1. half-Heusler MgAgAs: r2SCAN mean Bader charge (Mg) 1.63 e, mean Bader charge (Ag) -0.09 e, mean Bader charge (As) -1.54 e
2. orthorhombic CaMgPtGa2 in Imm2, No. 44: r2SCAN mean Bader charge (Ca) 1.43 e, mean Bader charge (Mg) 1.53 e, mean Bader charge (Pt) -1.91 e, mean Bader charge (Ga) -0.52 e
3. orthorhombic Sr3Ag8In3 in Immm, No. 71: r2SCAN mean Bader charge (Sr) 1.40 e, mean Bader charge (Ag) -0.51 e, mean Bader charge (In) -0.03 e
4. tetragonal La2MgNi3P4 in P-4m2, No. 115: r2SCAN mean Bader charge (La) 1.57 e, mean Bader charge (Mg) 1.62 e, mean Bader charge (Ni) -0.11 e, mean Bader charge (P) -1.11 e